Simulation summary

With r2SCAN meta-GGA, we obtain for K3 Np2 S6 Ti1 (C2/m) a Js of 0.34 T.
With r2SCAN meta-GGA, we obtain for Mg1 P2 Pd5 (Immm) a worst-axis ρ0λ of 18.2 ×10⁻¹⁶ Ω m².